Simulation summary

With r2SCAN+rVV10, we obtain for the reaction [C2H3O2]* + MoO2Br2 → Br* + [C2H3O2]MoO2Br at a full inhibitor layer of acetic acid (bound by AcOH + NH2* → C2H3O2* + NH3; 4.3 per nm²), less one molecule per cell, on amorphous Si3N4 with 4.3 NH2 and 4.3 NH per nm² (1.16 nm² cell) (remark: not checked against measurements; its edge-sharing tetrahedra may be unusually reactive; one patch of a glass that a learned potential made; the slab has a lower form) a reaction energy between isolated reactants and isolated products of 0.43 eV.

With optB88-vdW//rev-vdW-DF2, we obtain for the reaction Si(CH3)2(N(C(CH3)(NCH3))(CH3))* → Me-amd* + Si(CH3)2* on Ru(0001) (Me-amd: N,N'-dimethylacetamidinate) (remark: not checked against measurements) a reaction energy relative to isolated adsorbed species, without coadsorbate interactions of -0.11 eV.

With r2SCAN on r2SCAN+rVV10 geometries, we obtain for the reaction Si-O + H2O → Si-OH + H-O of one molecule with one Si-O bond in low-density amorphous SiO2 (one representative site, d(Si–O) = 1.63 Å, ∠Si–O–Si = 136°, attacked Si bound to 4 O, leaving O to 2 Si) (remark: the same calculation in r2SCAN+rVV10 missed its lab check on reaction energies; the glass is a bond-switching model) a reaction energy relative to the gas-phase molecule and the pristine glass (negative = exothermic) of 0.47 eV.

Calculations on the reaction Mo((CH3)3CN)(N(CH3)2)* → Mo(N(CH3)2)* + (CH3)3CN* on Si-terminated Mo3Si(110) with rev-vdW-DF2 (remark: this method puts whole depositions too far uphill) yield a reaction energy relative to isolated adsorbed species, without coadsorbate interactions of 0.29 eV.

Calculations on the reaction Ti(CH3CH(CH3)O)(NH)* → Ti(CH3CH(CH3)O)* + NH* on N/Ti-terminated TiN(100) with optB88-vdW//rev-vdW-DF2 (remark: this method puts whole depositions too far uphill) yield a reaction energy relative to isolated adsorbed species, without coadsorbate interactions of 2.40 eV.

With r2SCAN+rVV10//rev-vdW-DF2, we obtain for HCN_ad → CN_ad + H_ad on PtSi (011) (Si-terminated, axes b < a < c) (remark: not checked against measurements) a reaction energy relative to isolated adsorbed species, without coadsorbate interactions of -0.51 eV.

Calculations on the reaction MoBr4* + SiI3* → MoBr3* + SiBrI3* on Si-terminated tetragonal MoSi2(112) with optB88-vdW//rev-vdW-DF2 (remark: this method puts whole depositions too far uphill) yield a reaction energy relative to isolated adsorbed species, without coadsorbate interactions of -0.31 eV.

With r2SCAN+rVV10//rev-vdW-DF2, we obtain for the reaction C2H4* → 2 CH2* on Si-terminated CoSi2(111) (remark: not checked against measurements) a reaction energy relative to isolated adsorbed species, without coadsorbate interactions of -0.01 eV.

Calculations on *AlH2I → *AlH2 + *I over Mo(110) with RPBE//rev-vdW-DF2 (remark: this method puts whole depositions too far uphill; a bond is so stretched that an adsorbate may be little more than its pieces) yield a reaction energy relative to isolated adsorbed species, without coadsorbate interactions of -0.23 eV.

Calculations on *CHCHCHCCCHO + *O → *CCHCHCCCHO + *OH on Rh(211) with optB88-vdW//rev-vdW-DF2 (remark: not checked against measurements) yield a reaction energy relative to isolated adsorbed species, without coadsorbate interactions of -0.46 eV.

With rev-vdW-DF2//r2SCAN+rVV10, we obtain for the reaction aniline → NHPh* + H* (by N-H scission, on the surface's metal atoms) on (110)-oriented W with a (2×1) superstructure of O in threefold hollows (one O per two surface W atoms) (cell footprint 1.13 nm²) (remark: not checked against measurements) an adsorbed-product state energy with respect to the isolated reactants of -1.64 eV.

With rev-vdW-DF2, we obtain for the reaction SiCl2CH3* → CH3* + SiCl2* on Si-terminated C49-TiSi2(021) (axes a < c < b) (remark: not checked against measurements) a reaction energy relative to isolated adsorbed species, without coadsorbate interactions of -0.24 eV.

With optB88-vdW//rev-vdW-DF2, we obtain for the elementary step Ta(NH)F4(ad) → TaF4(ad) + NH(ad) on ε-TaN(10-11) terminated by N atoms (remark: this method puts whole depositions too far uphill) a reaction energy relative to isolated adsorbed species, without coadsorbate interactions of -0.46 eV.

Calculations on the reaction C2H3O2* + H2 → AcOH + H* at a full inhibitor layer of acetic acid (bound by AcOH + OH* → C2H3O2* + H2O; 4.1 per nm²) on amorphous TiO2 with 4.1 OH/nm² (cell footprint 1.46 nm²) with optB88-vdW//r2SCAN+rVV10 (remark: r2SCAN+rVV10 missed its lab check on layers' densities and losses; one patch of a glass that a learned potential made) yield an adsorbed-product state energy with respect to the isolated reactants of 1.17 eV, a reaction energy between isolated reactants and isolated products of 2.38 eV and a byproduct desorption energy, E_des of 1.21 eV.

With HSE06-D3(BJ)//r2SCAN+rVV10, we obtain for the reaction O-H* + WF6 → O-WF5* + HF at a full inhibitor layer of aniline (bound by aniline + OH* → C6H6N* + H2O; 4.5 per nm²), less one molecule per cell, on amorphous Al2O3 with 7.2 OH/nm² (cell footprint 1.11 nm²) (remark: not checked against measurements; one patch of a glass that a learned potential made; other bonds change too; the slab has a lower form) a reaction energy between isolated reactants and isolated products of 0.13 eV.

Calculations on the reaction Al(C2H5)Br2* → Al(C2H5)Br* + Br* on Al-terminated γ-TiAl(110) with rev-vdW-DF2 (remark: this method puts whole depositions too far uphill) yield a reaction energy relative to isolated adsorbed species, without coadsorbate interactions of 0.09 eV.

Calculations on Mo(NH)F4* → MoNF4* + H* on the Mo/N-terminated β-Mo2N(001) surface with optB88-vdW//rev-vdW-DF2 (remark: this method puts whole depositions too far uphill) yield a reaction energy relative to isolated adsorbed species, without coadsorbate interactions of 0.22 eV.

With r2SCAN+rVV10//rev-vdW-DF2, we obtain for the reaction CCHCH2O* + O* → CCHCHO* + OH* on Co(0001) (remark: not checked against measurements) a reaction energy relative to isolated adsorbed species, without coadsorbate interactions of 0.15 eV.

With ωB97M-V//r2SCAN+rVV10, we obtain for the reaction Ge-H* + SiHCl3 → Ge-SiHCl2* + HCl on Si0.5Ge0.5(100)-(2×1), with one H on each dimer atom (1.22 nm² cell) (remark: not checked against measurements; one random arrangement of the alloy; other bonds change too) an adsorbed-product state energy with respect to the isolated reactants of 0.19 eV, a reaction energy between isolated reactants and isolated products of 0.39 eV and a byproduct desorption energy, E_des of 0.20 eV.

With rev-vdW-DF2 on r2SCAN+rVV10 geometries, we obtain for the reaction Si-Si + NH3 → Si-NH2 + H-Si of one molecule with one Si-Si bond in amorphous Si44O66 (SiOₓ, x = 1.5) (one typical site, d(Si–Si) = 2.33 Å, attacked Si bound to 3 O + 1 Si, leaving Si to 1 O + 3 Si, ∠(attacked–leaving–neighbor) = 104°, 108°, 114°) (remark: the same calculation in r2SCAN+rVV10 missed its lab check on reaction energies; the glass is a bond-switching model) a reaction energy relative to the gas-phase molecule and the pristine glass (negative = exothermic) of 0.26 eV.

With rev-vdW-DF2, we obtain for CH2CHNH2(ads) → CHCHNH2(ads) + H(ads) on NiAl(110) with mixed Al/Ni termination (remark: not checked against measurements) a reaction energy relative to isolated adsorbed species, without coadsorbate interactions of 0.05 eV.

Calculations on CH3CHO(ads) → CH3CO(ads) + H(ads) on NiSi(111) with mixed Ni/Si termination with r2SCAN+rVV10//rev-vdW-DF2 (remark: not checked against measurements) yield a reaction energy relative to isolated adsorbed species, without coadsorbate interactions of -0.25 eV.

With rev-vdW-DF2, we obtain for Br loss from SiBrCH3* to give SiCH3* and Br* on the Si-terminated (210) facet of TiSi (axis convention b < c < a) (remark: not checked against measurements) a reaction energy relative to isolated adsorbed species, without coadsorbate interactions of 0.14 eV.

Calculations on the reaction SiH2Cl* + H* → SiH2* + HCl(g) (elimination from an adsorbed fragment; the group's Cl leaves with the other site's H, and its Si atom bonds to that site) at the two atoms of one dimer (Si-SiH2Cl and Si-H) on otherwise H-passivated Si(001)-2×1 surface (cell cross-section 2.36 nm² parallel to the surface) with HSE06-D3(BJ)//r2SCAN+rVV10 (remark: not checked against measurements) yield an energy of reaction to the separated products of 2.18 eV, a ΔEr to the adsorbed product state, prior to desorption of 1.88 eV and an E_des (product) of 0.30 eV.